ordered ScI1.5Br1.5 in R3 by PBE+D3(BJ) (remark: without LO-TO splitting) → highest zone-center phonon frequency 270 cm⁻¹